DFT results

With DFT-r2SCAN, we obtain for titanium orthosilicate [I4_1/a, #88] (remark: doubtful) an electron band mass of 3.51 m_0.

With HSE06+D3(BJ), we obtain for SbTeBr [P3m1] an electron band mass of 0.19 m_0.

Calculations on YNbN2O [Pmc2_1, #26] with DFT-r2SCAN yield an electron band mass of 1.08 m_0.

Calculations on an ultrathin sheet of cadmium chloride [R-3m, #166] (2L) with PBEsol+D3(BJ) yield an electron band mass of 0.88 m_0.

Calculations on Mg2Cd3Se2Te3 [Imm2] with DFT (LDA) yield an electron band mass of 0.10 m_0.

Calculations on Hg3InGa2Te3I3 [P31m, #157] with HSE06+D3(BJ) (remark: doubtful) yield an electron band mass of 0.24 m_0.

Calculations on CaScCuSe3 [P2_1/m, #11] with DFT-r2SCAN (remark: doubtful) yield an electron band mass of 0.53 m_0.

Calculations on Mg2CdZn2Te5 [I-4m2, #119] with TM yield an electron band mass of 0.14 m_0.